1. NaScTi2O6 (Pmc21): hybrid DFT (HSE06) energy above competing phases 16 meV/atom
2. zinc thioindate (R3m, #160): r2SCAN+rVV10 energy of formation -0.76 eV per atom
3. LaBiWO6 (Pc, #7): hybrid DFT (HSE06) theoretical band gap 3.20 eV
4. Mg2TaN3 (Cmc2_1, #36): r2SCAN, for one domain at 0 K size of the longitudinal piezoelectric coefficient d along c 24.4 pC/N
5. GaSn2Br5 (P-1): r2SCAN+rVV10 with independent particles and HSE06's gap, at long wavelengths long-wave birefringence by independent particles 0.054, long-wave refractive index by independent particles 2.40
6. rubidium tetrafluoridobromate(III) (I4/mcm, #140): hybrid DFT (HSE06) theoretical least direct gap 5.23 eV
7. Lu3BC3 (Cmcm): r2SCAN+rVV10 energy of formation -0.67 eV per atom
8. AgPb4Te4I (I4/m, #87): r2SCAN+rVV10 energy of formation -0.43 eV per atom